Calculated properties

PBE gives the (001) surface of ZrGe2 (Cmcm) (3.8 Å film) (remark: doubtful) a density of states N(E) averaged over approximately E_F ± 0.2 eV of 0.770 states/eV per atom.